Calculated properties

1. C₁₂H₄P₂Se₂ (space group P1̄): r2SCAN+rVV10 computed smallest direct gap 0.734 eV
2. Tl2SnBr6 (space group Fm-3m): HSE06 hybrid DFT computed smallest direct gap 2.147 eV
3. Zn₃MgSe₂Te₂ (space group P3m1): B3LYP computed smallest direct gap 1.961 eV
4. C₂₀H₁₂N₄S₄ (space group C2/c): HSE06+D3(BJ) (remark: doubtful: the cell isn't fully relaxed) computed smallest direct gap 1.918 eV, shear modulus (Hill average) 5.78 GPa, Young's modulus (Hill average) 14.82 GPa, Poisson's ratio (Hill average) 0.283
5. LiNb13O33 (space group C2/m), +2.25% shear strain between [100] and [010]: HISS (remark: doubtful: the cells may differ in a second way, such as a distortion that only some of them made, so their differences needn't come from the stated change) computed smallest direct gap 4.468 eV, hole mass (harmonic mean over directions) 6.750 m_e
6. Sc₂SrS₃O (space group Cmc2₁), (001) in-plane biaxial strain of +2.25%: DD-RSH-CAM computed smallest direct gap 2.888 eV
7. SiC (space group P3m1), (112̄0) in-plane biaxial strain of +2%: DFT (PBEsol) computed smallest direct gap 2.623 eV; vs experimental value: unstrained SiC (3C, F-43m): smallest direct gap 6.0 eV (298 K)
8. PtS₂Cl₆ (space group P1̄), at 2 GPa: HSE06+D3(BJ) computed smallest direct gap 3.065 eV